Calculated properties

Calculations on Al on the Hf site in ordered Hf0.5Zr0.5O2 in Cmmm with r2SCAN with HSE06 band edges + a polaron self-interaction correction (remark: the host's gap may be too narrow; the carriers probably lie mostly on the host's atoms; this method missed its lab check) yield an E(0/−1) - E_VBM of 0.88 eV and an E_CBM - E(0/−1) of 4.42 eV. Calculations on an O atom (in C7H11HfO2; bonded to H and Hf; accepting an H bond from O, donating an H bond to O) of the adsorbed product of the step O-Hf(MeCp)2(OMe)* + H2O → O-Hf(MeCp)(OH)(OMe)* + MeCpH (earlier: Hf(MeCp)2Me(OMe) binds at O-H and loses Me as CH4) on α-cristobalite SiO2(101) with 4.9 single silanols per nm² (coverage 0.61 per nm²) with HSE06 ΔSCF on r2SCAN+rVV10 geometries (remark: not checked against measurements; the product may have lower forms) yield an O 1s XPS peak shift in binding energy, referenced to O with 2 bonded H neighbours in H2O vapour of -2.65 eV. With B3LYP-D4/C-PCM, we obtain for the third intermediate in the aqueous cleavage of the Si-N bond of SiH(NH2)2-NHSiH3 (a cluster model of hydrogen-rich nitride or polysilazane) by acid hydrolysis with H3O⁺ (3 further explicit waters, etchant at 1 mol/L, associative path; at this point: adduct) a distance between the central Si and the leaving N of 1.746 angstrom, a Si-O bond length (entering group) of 1.650 angstrom and an entering group–reaction centre–leaving group bond angle of 120 °. With RPBE, we obtain for YRh2Si2 in I4/mmm (remark: not checked against measurements) a product of bulk resistivity and electron mean free path for current along a, with constant mean free path of 18.9 ×10⁻¹⁶ Ω m², a (ρ₀λ)_c, constant mean free path of 11.4 ×10⁻¹⁶ Ω m² and a directionally averaged resistivity–mean free path product, constant-λ approximation of 15.5 ×10⁻¹⁶ Ω m². With optB88-vdW//r2SCAN+rVV10, we obtain for the reaction RuO4 → RuO4* (in which the surface's Si-N bond parts) at a full inhibitor layer of CF3COOH (bound by CF3COOH + NH2* → C2O2F3* + NH3; 3.4 per nm²), less one molecule per cell, on amorphous Si3N4 with 4.3 NH2 and 4.3 NH per nm² (1.16 nm² cell) (remark: not checked against measurements; a lower path may exist; a structure isn't fully relaxed; from a constrained structure, not a true saddle; its edge-sharing tetrahedra may be unusually reactive; one patch of a glass that a learned potential made; the slab has a lower form) an E_TS relative to the separated reactants of 4.08 eV, a barrier height measured from the adsorbed state of 4.72 eV and a change in transition-state energy on inhibition, inhibited minus uninhibited, most favourable site on each surface of 3.89 eV. With r2SCAN+rVV10, we obtain for diffusion of the Al vacancy in bulk Al3Sc (remark: the same calculation in r2SCAN missed its lab check) a migration activation energy of 1.05 eV. Calculations on a surface Ir atom (bonded to 9 Ir, and to O of the adsorbate; 1.2 Å below the adsorbate-free surface's top heavy atom; one of 2 alike) beside intact adsorbed RuO4 on p(2×2)-O/Ir(111) (0.25 ML, fcc hollow) (adsorption density 0.98 nm⁻²) with r2SCAN on r2SCAN+rVV10 geometries (remark: a bond of the surface opens) yield a ground-state QTAIM charge of Ir of 0.25 e, a Q_Bader of Ir (final state, incl. core-hole charge) of 0.07 e and a max–min spread in initial-state Ir 4f7/2 chemical shifts among like atoms of 0.11 eV. Calculations on the reaction Mo(C6H6)* → Mo* + C6H6* on Mo(110) precovered with 4.5 CN per nm² (surface cell area 1.12 nm²) with harmonic transition-state theory on optB88-vdW//rev-vdW-DF2 (remark: the same calculation in rev-vdW-DF2 missed its lab check on clean surfaces' barriers; the layer rearranges into a higher form than its reference, and a lower one may exist; only an estimate, as no saddle converged) yield a log10(k_1/s⁻¹), forward step, T = 200 °C of -12.3, a log10(k_1/s⁻¹), forward step, T = 300 °C of -7.9, a log10(k_1/s⁻¹), forward step, T = 400 °C of -4.8 and a log10 of the site-normalized backward rate constant in s⁻¹ at unit coverages, 300 °C of -2.7. Calculations on *MoO(OH)Cl2 + *H → *MoOCl2 + *H2O on MoSi2(10-11) (hexagonal, Si-terminated) with rev-vdW-DF2 yield a length of the breaking Mo-O bond in the transition state of 2.30 angstrom, an O–H distance in the transition state, forming bond of 1.23 angstrom, an imaginary frequency of the transition state (magnitude, rigid slab) of 1235 cm^-1, a net Bader charge of the adsorbate at the transition state of -1.63 e and a ZPE correction to the forward barrier of -0.09 eV. Calculations on interstitial H at the intrinsic stacking fault on (111) in Al in Fm-3m with r2SCAN (VASP) yield a Bader charge of H at the lowest-energy site in the fault of -1.2 e, a minimum H–Al separation for the most stable site within the fault of 1.855 angstrom, a Bader charge on H in the bulk-like region far from the fault of -1.2 e, a shortest nearest-neighbour distance d(H–Al) at a site remote from the fault of 1.847 angstrom and a defect relaxation volume away from the fault, in the bulk-like region of 4.0 Å³. With PBE0-D3(BJ) on r2SCAN+rVV10 geometries, we obtain for the reaction Si-H + H2 → Si-H + H2 of one molecule with one Si-H bond in non-crystalline SiC hydrogenated to 42 at.% H (cell formula Si40C44H60) (single 1.48 Å bond chosen as typical, d(Si–H) = 1.48 Å and d(Si–C) = 1.84, 1.88, 1.95 Å at the attacked Si, leaving H coordinated to 1 Si) (remark: not checked against measurements; the glass is a bond-switching model) an energy of the pre-reaction complex relative to the gas-phase molecule and the bare glass of 0.02 eV. Calculations on SiCl4 adsorbed at bare 4H-SiC (11-20) (associative (non-dissociative) adsorption at 0.93 nm⁻²) with RPA+rSE@PBEsol//r2SCAN+rVV10 (remark: not checked against measurements; at best metastable, as a reacted form is lower in r2SCAN+rVV10) yield an electronic adsorption energy ΔE_ads, exothermic negative of -0.59 eV.